DFT results

compound; symmetry; case; theory; remark; configuration coordinate displacement ΔQ for the 0/-1 transition [amu^½ Å]; maximum atomic displacement between charge states 0 and -1 [Å]
diamond cubic silicon; Fd-3m; Pt_Si–Li_i complex, net magnetization 1 μB (q = 0), 2 μB (q = -1); DD-r2SCAN; the spin is unsure; 1.47; 0.09